Simulation summary

Crystal; Space group; Functional; Result
Li5MgSbTe2(0001) surface; #164; r2SCAN+rVV10; ionization potential 3.92 eV
Sr3ScTiO6; #167; r2SCANh; "site magnetic moment (max.) 0.52 μB; μ_0M_s 0.00 T"
NiFe2SnO6; #58; r2SCAN+U; formation enthalpy -1.64 eV per atom
SrCuAsF7; Pc; r²SCAN; volume per atom 13.9 Å³/atom